DFT results

K1 Na1 Se4 Yb2 (P6̄m2), 1 + 1 superlattice; hybrid DFT (HSE06); density ρ 5.658 g/cm^3; average nearest-neighbor distance ⟨dNN⟩ 2.911 angstrom; lattice parameter a 4.076 angstrom; lattice constant c 14.77 angstrom; avg. distance from Na to its 6 NNs 3.071 angstrom; avg. distance from K to its 6 NNs 3.289 angstrom
Ga1 Os4 (I4/m); DFT (r2SCAN); density ρ 19.51 g/cm^3; average nearest-neighbor distance ⟨dNN⟩ 2.674 angstrom; lattice parameter a 6.073 angstrom; lattice constant c 3.834 angstrom; avg. distance from Ga to its 12 NNs 2.723 angstrom